First-principles data

According to hybrid DFT (HSE06), the SnCd2SiP4(100) surface (space group No. 82) (film thickness 14.4 Å) has a ⟨dNN⟩ of 2.361 angstrom, a film thickness t from the outermost nuclear positions of 14.37 angstrom and a minimum atomic pair distance r_min of 2.236 angstrom. According to DFT (r2SCAN), the Au2PtMg3(110) surface (space group No. 123) (film thickness 11.2 Å) has a work function φ of 4.11 eV. At the TASK level, the Mg2SrH6(10-11) surface (space group No. 162) (film thickness 10.0 Å) shows an E_vac − E_VBM of 5.64 eV. In the lab, undoped AgGaSe2 (I-42d) shows a band gap of 1.83 eV (direct). At the DFT-LDA level, Ti substituting for Ga in chalcopyrite AgGaSe2 (space group I-42d) (1 in 8) shows a calculated largest spacing between adjacent energy levels near the Fermi level of 0.385 eV and a calculated gap between the highest occupied and lowest unoccupied levels of 0.000 eV.